Simulation summary

Calculations on Lu3HfCN3 [R3m] with DFT-r2SCAN yield a bulk modulus K of 195 GPa. With DFT-r2SCAN, we obtain for CsPaO$_3$ [Pm$\bar{3}$m, No. 221] a bulk modulus K of 142 GPa. Calculations on CsCl-type IrGa [Pm-3m] with DFT-r2SCAN yield a bulk modulus K of 246 GPa. Experiment gives MgS (Fm-3m) a bulk modulus of 78.9 GPa. Calculations on rock-salt magnesium monosulfide [Fm$\bar{3}$m, No. 225] with DFT-r2SCAN yield a bulk modulus K of 80 GPa. Calculations on SrPdO$_2$ [P4/mmm, No. 123] with DFT-r2SCAN yield a bulk modulus K of 123 GPa. With DFT-r2SCAN, we obtain for PtSi39 [I-4] a bulk modulus K of 96 GPa. With DFT-r2SCAN, we obtain for rutile iron dioxide a bulk modulus K of 139 GPa. Calculations on spinel lithium orthomolybdate with DFT-r2SCAN yield a bulk modulus K of 73 GPa. With DFT-r2SCAN, we obtain for BaNd2CuO5 [P4/mbm] a bulk modulus K of 134 GPa. With DFT-r2SCAN, we obtain for NaScS$_2$ [R$\bar{3}$m, No. 166] a bulk modulus K of 57 GPa. Calculations on GaAl$_3$O$_6$ [R3, No. 146] with DFT-r2SCAN yield a bulk modulus K of 251 GPa. When MgF2 (TiO2 type, P42/mnm) is measured, the bulk modulus is 101 GPa. With DFT-r2SCAN, we obtain for MgF$_2$ (magnesium difluoride) [P$\bar{3}$1m, No. 162] a bulk modulus K of 101 GPa.